{"compound": "Ti4NiZn", "space_group": "P4/mmm", "system": "(110) surface, 6.3 Å film", "method": "DFT-r2SCAN", "surface energy [J/m^2]": 1.93}
{"compound": "TiV2N", "space_group": "P4/nmm", "system": "Zr substituting for Ti, 1 in 8", "method": "DFT-r2SCAN", "ΔE_sub [eV]": 0.43}
{"compound": "ScAg5", "space_group": "P4/mmm", "system": "Li substituting for Ag (next to 9 Ag and 1 Sc), 1 in 20", "method": "PET-OMAD-S (machine-learned potential)", "ΔE_sub [eV]": -0.37}
{"compound": "CoNiAs", "space_group": "F-43m", "system": "Pd substituting for Co, 1 in 8", "method": "DFT-r2SCAN", "ΔE_sub [eV]": -0.09}
{"compound": "CsKC2(010)", "space_group": "Pnma, orthorhombic", "system": "film 8.8 angstroms in thickness", "method": "SG4", "valence band maximum below the vacuum level [eV]": 3.15}
{"compound": "CrB-type MnB", "method": "DFT-PBEsol", "DOS within ~0.4 eV of EF [states/eV per atom]": 0.674, "spin polarisation of the electronic states near the Fermi level [%]": 25.98, "largest on-site spin moment [Bohr magnetons]": 1.648}
{"compound": "Mg2RhAu", "space_group": "Fm-3m", "system": "neutral Rh-on-Mg antisite, 32-atom cell", "method": "DFT-HSE06", "DOS within ~0.4 eV of EF [states/eV per atom]": 0.367}
{"compound": "Ca3Au4Sn", "space_group": "R-3m, rhombohedral", "system": "neutral Ca vacancy (8-fold site), 32-atom cell, chemical potentials of the pure elements", "method": "r2SCAN+SOC", "remark": "doubtful: it includes the strain energy of another functional's geometry", "formation energy E_f [eV]": 2.49}